compound	space group	method	remark	calculated bandgap [eV]	measured
BaGa2(P2O7)2	P-1	HSE	-	6.95	-
La6WO12	R-3	HSE	-	4.59	-
triclinic AuCl6K2Tl	P-1	HSE	-	1.28	-
tetragonal As2Au4KRb	I-4	HSE	-	0.96	-
monoclinic BO3V	P21/m	HSE	-	3.01	-
rhombohedral Pr4S12Si3	R3c	HSE	4f levels left out	2.99	-
orthorhombic Au3Pd13	Amm2	r²SCAN	-	0.00	-
AmB4O8	C2/c	HSE	-	1.86	-
trigonal As2KPb2Rb	P3m1	HSE	-	0.65	-
tetragonal Cr3Ir12Mn	P4/mmm	r²SCAN	-	0.00	-
monoclinic K3Pa2Se6Tl	C2/m	HSE	-	1.87	-
orthorhombic As3In5Se3	Pmm2	GW (G₀W₀@r2SCAN)	-	1.01	-
tetragonal HfMo4Ta5	P4/mmm	r²SCAN	-	0.00	-
Sr2Cu3AuSn4	P-4m2	r²SCAN	-	0.00	-
Al2O3	P-31c	HSE	-	7.74	Al2O3 (sapphire, R-3c): band gap = 9.0 eV (300 K)
monoclinic Pd7Te3	C2/m	r²SCAN	-	0.00	-